Calculated properties

PET-MAD-S 1.6 (machine-learned potential) run on SrHgTe2 in R-3m finished: lowest optical phonon at the zone centre (negative if imaginary) = 48.69 cm⁻¹
r²SCAN run on PbFI in P4/nmm finished: lowest optical phonon at the zone centre (negative if imaginary) = 35.98 cm⁻¹, mean electronic relative permittivity = 5.137, long-wavelength refractive index (mean over directions) = 2.267